Computed values

Crystal & Space group & System & Functional & Remark & Ionisation energy [eV] \\
\hline
HfSeTe & Pm & sheet, 2 layers & r2SCAN+D3(BJ) & - & 5.0 \\
Na₂HgSnSe₄ & I4̄, No. 82 & (100) face, 16.8 Å thin film & r2SCAN+D3(BJ) & - & 5.8 \\
YO₂ & C2/m, No. 12 & (010) face, 9.3 Å thin film & HSE & - & 4.8 \\
Cs₂TeO₂F₄ & C2/m, No. 12 & (010) face, 6.3 Å thin film & r²SCAN & - & 6.0 \\
B5P2AsSb2 & C2 & (100) surface, 11.5 Å film & r²SCAN & - & 4.9 \\
CdSnHg₂Se₄ & Pmn2₁, No. 31 & (110) face, 11.4 Å thin film & r²SCAN & - & 5.1 \\
YScCTe & P6₃mc, No. 186 & (112̄0) face, 9.2 Å thin film & HSE & doubtful: this k-mesh is coarse for a metal & 4.7 \\
Y₂CF₂ & P3̄m1, No. 164 & (112̄0) face, 10.9 Å thin film & GGA-PBEsol & - & 3.1 \\
CsSnSbBr₆ & P312, No. 149 & (112̄0) face, 7.4 Å thin film & HSE & - & 6.9 \\
cadmium hexafluorozirconate & Fm3̄m, No. 225 & (001) face, 12.7 Å thin film & HSE & - & 11.1 \\
CuInSTe & Cc, No. 9 & (010) face, 4.1 Å thin film & HSE & - & 5.7 \\
SrCaTi2O6 & I-42m & (100) surface, 10.8 Å film & vdW-DF2 & - & 6.4 \\
Fr₂TlRhF₆ & Fm3̄m, No. 225 & (110) face, 9.8 Å thin film & TM & - & 4.6 \\
CdGaAsS & R3m, No. 160 & (112̄0) face, 8.1 Å thin film & HSE & - & 6.0 \\
Na₂AgPO₄ & I4̄2m, No. 121 & (100) face, 4.8 Å thin film & HSE & - & 6.1 \\
ordered In₀.₇₅Ga₀.₂₅As₀.₂₅Sb₀.₇₅ & R3m, No. 160 & (112̄0) face, 4.5 Å thin film & GGA-PBEsol & - & 4.9 \\
MgBiS₂Br & C2/m, No. 12 & (100) face, 18.9 Å thin film & GGA-PBEsol & - & 5.2 \\
ordered Cd₀.₂Hg₀.₄Zn₀.₄Se & Imm2, No. 44 & (100) face, 4.2 Å thin film & HISS & - & 6.1 \\
half-Heusler lithium zinc arsenide & - & (110) face, 16.6 Å thin film & r²SCAN & - & 4.1 \\
Cu2CdSiS4 & I-42m & (100) surface, 13.5 Å film & GGA-PBEsol & - & 5.8 \\
GaAl₂PSb₂ & Cm, No. 8 & (010) face, 4.2 Å thin film & DFT-LDA & - & 5.3 \\
rubidium calcium chloride & P4/mbm, No. 127 & (100) face, 7.4 Å thin film & WC & - & 6.7 \\
NH₄At & P4̄3m, No. 215 & (110) face, 15.4 Å thin film & r²SCAN & - & 5.1 \\
ScSCl & Pmmn, No. 59 & 2D sheet, 2-layer stack & DFT-LDA & - & 6.9 \\
Ge₂PtSe₂Te₂ & C2/m, No. 12 & 2D sheet, 1-layer & rVV10 & - & 5.6 \\
CsLiPbSe₂ & - & (001)-oriented film, around 10 Å in thickness, indices relative to the ordered structure's axes, outermost Cs exchanged for Tl & HSE & - & 5.0 \\
Ba₂HgO₂Br₂ & C2/m, No. 12 & (010) face, 4.2 Å thin film & HISS+SOC & - & 7.4 \\
TlFeBr3 & Pnma & (001) surface, 22.6 Å film & r²SCAN & - & 5.0 \\
GeGaSbSe & - & sheet & r2SCAN+D3(BJ)-ATM & doubtful & 5.1 \\
Mn₂HfWO₈ & Cmmm, No. 65 & (010) face, 10.5 Å thin film & GGA-PBEsol & not the ground state & 5.7 \\
CsSrBiBr₆ & P312, No. 149 & (112̄0) face, 3.8 Å thin film & r²SCAN & - & 6.6 \\
ordered Zr₀.₅Ti₀.₅O₂ & P4̄2₁m, No. 113 & (100) face, 9.4 Å thin film & EV93 & - & 7.0 \\